Computed values

compound, space group, system, theory, remark, wave number within the harmonic approximation [cm^-1]
beta-gallium sesquioxide, No. 12, "silicon substitutional on gallium, charge +1, at a 4-fold site of Ga, Cs symmetry, local vibrational mode: the highest of 4, mainly a stretch of O-Si", HSE06 at r2SCAN's lattice, "its lab check passed, but had no case like this", 901